Benchmark for PbZrO3 (Pm-3m)

Lattice constant a
- measured: 4.161 Å (cubic perovskite, 520 K)
- calculated, LDA: 4.108 Å

Density
- measured: 7.9826 g/cm³ (cubic perovskite, 520 K, X-ray density from lattice constant)
- calculated, LDA: 8.299 g/cm³